Calculated properties

MgMnRu2 (P4/mmm) by DFT (r2SCAN) => calculated band gap 0.00 eV